According to DFT (PBE), 2H-CSi (remark: doubtful: it includes the strain energy of another functional's geometry) has a heat of formation of -0.2 eV atom⁻¹. In the lab, CSi (phase not stated) shows a formation enthalpy of -65.3 kJ/mol (298 K).
At the DFT (PBEsol) level, the (010) facet of orthorhombic O5Ta2 (space group Pmmn) (19.5 Å thick film) shows a surface formation energy of 0.7 J m⁻².
According to DFT-LDA, the (110) facet of B2 AlRu (space group Pm-3m) (12.6 Å thick film) has an E_vac − EF of 5.0 eV.
According to DFT (PBEsol), a neutral vacant magnesium site (VMg) (site 2 of 2) in trigonal Mg5O6Zn (space group P31m) (supercell size: 36 atoms) has a total magnetization of the cell of 2 μ_B and a maximum local spin moment of 0.294 μ_B.
According to MACE-MPA-0 (machine-learned potential), trigonal CoNiTe4 (space group P-3m1) has a Hill shear modulus of 19.75 GPa, a Hill Young's modulus EH of 52.09 GPa, an elastic tensor component C11 of 112.7 GPa, an elastic tensor component C12 of 48.25 GPa, an elastic tensor component C13 of 27.99 GPa and an elastic tensor component C33 of 47.76 GPa.
According to DFT-LDA, the (11-20) facet of rhombohedral ordered InP0.5As0.5 (space group R3m) (8.6 Å thick film) (remark: doubtful: it includes the strain energy of another functional's geometry) has a surface formation energy of 0.7 J m⁻².
At the DFT (PBE) level, monoclinic ordered AlAs0.75P0.25 (space group Pm) shows a Hill shear modulus of 36.99 GPa, a Hill Young's modulus EH of 92.99 GPa, a maximum phonon frequency at Γ (simulation cell) of 400.4 1/cm, an energy relative to the composition-weighted average of AlP and AlAs in their R-3m forms of 10.03 meV/atom, a VRH Poisson's ratio of 0.257 and an empirically predicted hardness HV of 5.586 GPa.
At the optB86b-vdW level, neutral antisite selenium on the tellurium sublattice (SeTe) (6-fold site) in triclinic ordered Sb2Se1.5Te1.5 (space group P-1) (supercell size: 30 atoms, reference: pure elements) (remark: doubtful: it includes the strain energy of another functional's geometry) shows an E_form of -0.4 eV.
According to RPBE, the (11-20) facet of rhombohedral Ge2PbSi (space group R3m) (6.3 Å thick film) has a computed band gap Eg of 0.0 eV.
At the PET-OMAD-S (machine-learned potential) level, rhombohedral CaInSb (space group R3m) shows an atomic volume of 30 Å³ per atom.
At the DFT (PBEsol) level, monoclinic CoGeNiSi (space group P2_1/m) shows a unit-cell edge length a of 5.258 Å, a b-axis length of 3.204 Å, a lattice constant c of 5.842 Å, a ρ_calc of 7.369 g cm⁻³, a mean nearest-neighbour distance of 2.285 Å and a lattice angle β of the conventional cell of 90.17 deg.
At the DFT (PBEsol) level, a sheet of B6C3S2Se shows an electron effective mass of 0.47 m_0.